Computed values

- HfMoSi (Pnma), +1.5% biaxial strain in the (001) plane: DFT (PBEsol) volume 16 Å³/atom
- AsClMg<sub>2</sub> (No. 160): DFT (PBEsol) bulk modulus 29 GPa
- O<sub>6</sub>SnSr<sub>2</sub>Zr (No. 87), +1.5% biaxial strain in the (100) plane: HSE06@PBE theoretical band gap 5.8 eV
- Al<sub>5</sub>Ta<sub>3</sub> (No. 47), -2% biaxial strain in the (001) plane: DFT (PBE) longest distance from Al to its first shell of neighbours 3.025 Å, strain normal to the (001) plane 1.795 %
- GeN<sub>4</sub>Pb<sub>2</sub>Zr (No. 8), at 20 GPa: DFT (PBE) theoretical band gap 1.5 eV
- AlN<sub>6</sub>Sc<sub>5</sub> (No. 164): HSE06 hybrid DFT (remark: doubtful: the step to a band edge, which was taken from another method's bands, may not hold here) theoretical band gap 1.0 eV
- beta-Si3N4 (P63/m), +1.5% biaxial strain in the (11-20) plane: GFN1-xTB (tight binding) hole mass (harmonic mean over directions) 1.695 m_e, energy relative to the unstrained cell 5.404 meV/atom, mean in-plane stress, positive in tension 5.029 GPa
- OsSi (Pm-3m): DFT (PBEsol) (remark: doubtful) density of states within about 0.2 eV of the Fermi level 0.146 states/eV per atom